Simulation summary

Q: What does DFT-r2SCAN give for NbVNi2 (P4/mmm)?
A: The total magnetic moment per atom is 0.00 μ_B/atom.

Task: estimate the DFT-r2SCAN result for La4Ag3In (#166).
Answer: indium 5s occupation number per atom 1.2, occupied In 5s band centre relative to E_F -5.42 eV, indium 5p occupation number per atom 2.3 and occupied In 5p band centre relative to E_F -1.39 eV

Task: estimate the r2SCAN+U+rVV10 result for K2MnBr6 (#14).
Answer: mean combined spin moment of each Mn atom and the polarization it induces 3 μ_B

Task: estimate the r2SCAN+rVV10 shifted to the HSE06 gap result for Ag2ScAlTe4 (#82).
Answer: RI at 589 nm (polarization ⊥ c) 3.09 and c-axis refractive index at 589 nm 3.12

Q: What does DFT-r2SCAN give for Sc2TiAuO (#123)?
A: The calculated bandgap energy is 0.00 eV.

Task: estimate the DFT-r2SCAN result for YMg2Zn4 (#71).
Answer: volume-specific absorption cross-section σ_abs/V of a small sphere in H₂O (400–700 nm) 16 μm²/μm³ and volume-specific absorption cross-section σ_abs/V of a small sphere in H₂O (700–1350 nm) 3.4 μm²/μm³

Q: What does DFT-r2SCAN give for Mg3Ag7Zn2 (#139)?
A: The volume is 16.9 Å3/atom.

Task: estimate the r2SCAN+rVV10 result for K2SnGeCl6 (#146).
Answer: mean net atomic charge of K from Bader analysis 0.88 e, mean net atomic charge of Sn from Bader analysis 1.29 e, mean net atomic charge of Ge from Bader analysis 1.17 e and mean net atomic charge of Cl from Bader analysis -0.70 e

Q: What does r2SCAN shifted to the HSE06 gap give for LiMgPS4 (#82)?
A: The refractive index extrapolated to infinite wavelength is 2.03, the ε_∞ is 4.12, the 589 nm refractive index is 2.09, the static electronic birefringence is 0.063, the birefringence at 589 nm is 0.067 and the V-number is 24.

Q: What does DFT-r2SCAN give for Cr2VTe4 (#8)?
A: The Cr 3d projected DOS at the Fermi level (states/eV per Cr atom) is 0.37, the V 3d projected DOS at the Fermi level (states/eV per V atom) is 1.03, the Te 5s projected DOS at the Fermi level (states/eV per Te atom) is 0.024 and the Te 5p projected DOS at the Fermi level (states/eV per Te atom) is 0.20.

Q: What does DFT-r2SCAN give for La2Al3Si4 (Cmce)?
A: The volume is 19.8 Å3/atom.

Task: estimate the r2SCAN+rVV10 result for Cs2PbBr2Cl4 (#139).
Answer: Br 4p-band center vs. VBM (occupied states) -0.93 eV, chlorine 3p occupation number per atom 5.5 and Cl 3p-band center vs. VBM (occupied states) -1.34 eV

Task: estimate the DFT-r2SCAN result for HfCo4Cu (F-43m).
Answer: shortest Co–Co distance 2.37 Å, nearest-neighbour bond length d(Co–Cu) 2.78 Å and nearest-neighbour bond length d(Hf–Co) 2.78 Å

Task: estimate the DFT-HSE06 result for Rb3NbS4 (#62).
Answer: calculated bandgap energy 3.42 eV

Task: estimate the DFT-r2SCAN result for Y4Ni3Pt (#25).
Answer: volume 20.7 Å3/atom

Q: What does r2SCAN+rVV10 give for CsRb2ScI6 (#146)?
A: The abs(C_Q) for Sc is 0.136 MHz and the frequency of the uppermost Sc NQR line is 0.029 MHz.

Q: What does r2SCAN + spin-orbit coupling give for K4NaI5 (R-3m)?
A: The spin splitting ΔE_VB is 0.00 meV, the spin-splitting parameter α of the valence band is 0.00 eV Å, the spin-orbit-induced spin splitting in the conduction band is 0.00 meV and the conduction band spin splitting parameter α_c is 0.00 eV Å.

Task: estimate the r2SCAN+U+rVV10 result for CsTi(C2O4)2·5H2O (#11).
Answer: m*_e (∥ layers) 3.1 m_e, electron density-of-states effective mass 4.4 m_e, conduction-band effective DOS at 300 K 2.3e+20 cm⁻³, energy offset of the next same-spin conduction band 0.06 eV, ΔE from CBM to opposite-spin CBM 0.14 eV and hole effective mass parallel to the layers 49 m_e

Task: estimate the DFT-r2SCAN result for Zr3InB (#221).
Answer: mean Bader basin volume V_Bader of Zr 16.7 Å3, mean Bader basin volume V_Bader of In 33.6 Å3 and mean Bader basin volume V_Bader of B 17.2 Å3

Task: estimate the DFT-r2SCAN result for Hf6MnBi2 (#189).
Answer: calculated SOC-corrected band gap 0.00 eV

Task: estimate the r2SCAN+U result for CsAg2PuBr6 (P-1).
Answer: calculated bandgap energy 1.84 eV

Q: What does DFT-r2SCAN give for Ba3Mg8Zn3 (#71)?
A: The plasma frequency is 3.11 eV, the RMS Fermi velocity is 4.22 ×10⁵ m/s, the resistivity–mean free path product (ρλ) is 23.5 ×10⁻¹⁶ Ω m², the min. plasma freq. is 2.97 eV, the maximum Drude plasma frequency is 3.30 eV and the ρ_0λ along the best axis is 20.9 ×10⁻¹⁶ Ω m².

Q: What does DFT-r2SCAN give for Ti2Ta2Pt (#139)?
A: The optical reflectivity R at 450 nm is 53 %, the optical reflectivity R at 550 nm is 60 %, the optical reflectivity R at 633 nm is 66 % and the optical reflectivity R at 650 nm is 67 %.

Task: estimate the DFT-r2SCAN result for InAl2Ge2 (P-3m1).
Answer: V_zz at the In nucleus 0.55 ×10²¹ V/m², EFG asymmetry parameter η at the In site 0.00, abs(C_Q) for In 10.4 MHz, frequency of the uppermost In NQR line 1.73 MHz, V_zz at the Al nucleus 0.87 ×10²¹ V/m² and EFG asymmetry parameter η at the Al site 0.00

Task: estimate the DFT-r2SCAN result for HoAgPb (#186).
Answer: mean Bader basin volume V_Bader of Ho 18.4 Å3, mean Bader basin volume V_Bader of Ag 23.6 Å3 and mean Bader basin volume V_Bader of Pb 31.1 Å3

Task: estimate the DFT-r2SCAN result for PdPtZn3 (#63).
Answer: volume 14.0 Å3/atom

Task: estimate the DFT-r2SCAN result for PdPtGe (#186).
Answer: K_0 166 GPa

Q: What does r2SCAN+rVV10 shifted to the HSE06 gap give for C12H9F6N4P (#4)?
A: The absorption threshold for vertical transitions at α = 1 μm⁻¹ is 4.80 eV, the calculated optical absorption onset relative to E_g is 0.00 eV, the absorption threshold for vertical transitions at α = 10 μm⁻¹ is 4.86 eV, the direct optical absorption coefficient α at λ = 589 nm is 0.00 per μm and the ideal PCE at 0.5 μm absorber thickness (direct transitions only) is 0.0 %.

Q: What does DFT-r2SCAN give for Cs2MnS2 (#72)?
A: The mean combined spin moment of each Mn atom and the polarization it induces is 4.85 μ_B.

Q: What does DFT-r2SCAN give for Mg2Rh3Ga5 (#15)?
A: The V_zz at the Mg nucleus is 1.60 ×10²¹ V/m², the EFG asymmetry parameter η at the Mg site is 0.45, the abs(C_Q) for Mg is 7.71 MHz and the frequency of the uppermost Mg NQR line is 2.23 MHz.

Q: What does DFT-r2SCAN give for FeRh4Zn2Ga (P4/mmm)?
A: The formation energy per atom is -0.53 eV/atom.

Task: estimate the r2SCAN+U result for Ag2CuAlO4 (#10).
Answer: formation energy per atom -1.38 eV/atom